DFT results

When a neutral Mo vacancy in MoW3B8 (space group P3m1, #156) (pure-element reservoirs, 48-atom supercell) is calculated with DFT (PBEsol), the formation enthalpy is 3.1 eV. When BiTlSeTe (space group R3m, #160) is calculated with DFT (PBEsol), the unit cell dimension a is 4.369 Å, the cell parameter along the c axis is 22.68 Å, the calculated density is 8.240 g/cm^3, the average nearest-neighbour interatomic distance is 3.057 Å and the shortest interatomic distance d_min is 2.995 Å. When paraelectric lithium niobate is calculated with r2SCAN meta-GGA, the calculated band gap is 2.8 eV. Experiment gives LiNbO3 (trigonal, R3c) a band gap of 4.2 eV (single crystal). We ran DFT (PBE) on substitutional Sn on the Al site (next to 9 Al and 3 Mo) in Al10MoNb (space group R-3, #148) (substituted fraction x = 1/40) and found that its energy of substitution is 1.0 eV. We ran DFT (PBEsol) on ZnMg3Ge4O12 (space group C2, #5) and found that its directionally averaged hole effective mass (harmonic mean) is 1.937 m_0 and its ΔE_mix vs. C2/c MgGeO3 and C2/c ZnGeO3 is 0.489 meV atom⁻¹. We ran PBE0 on substitutional C on the P site (site 3 of 6) in Al5InP6 (space group P3m1, #156) (x_C = 4.17%) (remark: doubtful) and found that its net magnetic moment of the simulation cell (spin only) is 0.000 μ_B and its largest local spin magnetic moment μ_spin is 0.000 μ_B. When substitutional C on the N site (3-fold site) in Nb2Y2N4SeS (space group P-6m2, #187) (x_C = 25%) is calculated with DFT (PBEsol) (remark: doubtful), the net magnetic moment of the simulation cell (spin only) is 0.344 μ_B and the largest local spin magnetic moment μ_spin is 0.096 μ_B. When a (11-20)-oriented ZnCdTe2 surface (space group P3m1, #156) (slab thickness = 4.4 Å) is calculated with PBE0@PBE, the calculated direct gap Eg,dir is 3.900 eV. We ran DFT (PBEsol) on a (110)-oriented CuMnAl2 surface (space group P4/mmm, #123) (slab thickness = 4.0 Å) (remark: doubtful: it includes the strain energy of another functional's geometry) and found that its surface formation energy is 1.7 J m-2. When a (010)-oriented silica surface (space group Pna21, #33) (slab thickness = 10.7 Å) is calculated with DFT (PBE), the EA is 4.3 eV. Measurements on SiO2 (amorphous) find an electron affinity of 0.9 eV (298 K). We ran RPBE on substitutional Br on the S site in MnK2S2 (space group Ibam, #72) (x_Br = 12.5%) and found that its calculated largest Eg near the Fermi energy is 1.168 eV and its calculated electronic gap between occupied and empty levels is 0.229 eV. We ran r2SCAN meta-GGA on a neutral W vacancy in tungsten mononitride (space group P63mc, #186) (36-atom host supercell) and found that its DOS near EF (about ±0.4 eV) is 0.556 states/eV per atom.